DD-PBE0 on HSE06 geometries gives Li on Ga's site next to Si on Ga's site in β-Ga2O3 (C2/m) (charge 0, spin 1/2, on the Ga site with 4 O at a mean 1.84 Å and the Ga site with 4 O at a mean 1.84 Å, about C1 symmetry, nucleus: Ga with 4 O at 1.83 to 1.87 Å, 3.34 Å from the atom with the most spin) (remark: the isotropic part lacks core polarization) an isotropic ⁶⁹Ga hyperfine coupling a of -14.0 MHz and an axial ⁶⁹Ga hyperfine coupling b (A∥ = a + 2b) of 0.48 MHz. PBEsol on HSE06 geometries gives N on Ga's site in wurtzite GaN (P63mc) (charge -2, spin 1, about C1 symmetry, nucleus: Ga with 4 N at 1.91 to 1.95 Å, 4.51 Å from the atom with the most spin) (remark: the state is in doubt; the ground state is unsure; the isotropic part lacks core polarization) an isotropic ⁶⁹Ga hyperfine coupling a of 10.9 MHz and an axial ⁶⁹Ga hyperfine coupling b (A∥ = a + 2b) of 0.85 MHz. hybrid DFT (HSE06) gives Se substituting for As next to H in an interstitial position in zinc-blende gallium(III) arsenide (charge +1, spin 1/2, about C3v symmetry, nucleus: Ga with 1 H at 1.69 Å and 3 As at 2.42 Å, 3.45 Å from the atom with the most spin) (remark: this charge is never the stable one; the isotropic part lacks core polarization) an isotropic ⁶⁹Ga hyperfine coupling a of 352 MHz and an axial ⁶⁹Ga hyperfine coupling b (A∥ = a + 2b) of 80.4 MHz.